Calculated properties

Calculations on Cu2GdO2Te2Y in P4mm with r²SCAN yield an average electron effective mass of 2.00 m_0. With r²SCAN, we obtain for BaGe2Ir3 in P6/mmm a ρλ figure of merit along the worst transport axis of 36.5 ×10⁻¹⁶ Ω m². Calculations on CrS3Si in R-3 with r2SCAN+rVV10 yield a B/G of 1.64, a longitudinal wave velocity of 5.00 km s⁻¹, a v_t of 2.90 km s⁻¹, a mean acoustic wave velocity of 3.21 km s⁻¹, a T_D of 359 K and an amorphous limit of the lattice thermal conductivity of 0.85 W/m-K. Calculations on BiNiTe in P213 with r²SCAN (remark: metallic, and in good metals electrons carry most of the heat) yield a B/G of 1.85, a longitudinal wave velocity of 3.79 km s⁻¹, a v_t of 2.13 km s⁻¹, a mean acoustic wave velocity of 2.37 km s⁻¹, a T_D of 249 K and an amorphous limit of the lattice thermal conductivity of 0.56 W/m-K.